Formula & Case & Method & Remark & Stable charge with the Fermi level at the VBM of amorphous InGa3Zn2O8 [e] & Stable charge with the Fermi level at the CBM of amorphous InGa3Zn2O8 [e] \\
\hline
interstitial oxygen near the interface between amorphous HfO2 and the underlying amorphous InGa3Zn2O8 & interface 2, 0.1 Å into a-HfO2, charge +2: bonded to 1 In + 2 O, charge -2: bonded to 2 Ga + 1 In + 1 Zn & r2SCAN meta-GGA & one site in one model; shallow levels aren't counted; the defect moves or rebonds away from this site; its depth differs with its charge & 1 & -2 \\